Computed values

| compound | case | functional | remark | result |
|---|---|---|---|---|
| O adsorbed on clean Au(111), coverage 6.9 nm⁻² | removal of one surface atom as Au(g), 0.87 nm² cell | RPBE//r2SCAN+rVV10 | not checked against measurements; a rebuilt layer, which a real surface needn't reach; an upper bound | E_removal (easiest site found, any ligands from the surface) 3.02 eV |
| OH-terminated α-cristobalite SiO2(101) bearing 4.9 single Si–OH groups per square nanometer | Al atom (in CH3AlClO3; bonded to C and Cl, and to 2 O of the surface) of the adsorbed product of the step O-AlMeCl* + O3 → O-AlCl(CH2-OOOH)* (earlier: AlMe2Cl monomer binds at O-H and loses Me as CH4), coverage 0.61 per nm² | PBEsol ΔSCF on r2SCAN+rVV10 geometries | not checked against measurements; the product may have lower forms | Al 2p3/2 CLS (reference: Al bonded to 2 C and Cl in AlMe2Cl gas) -0.33 eV |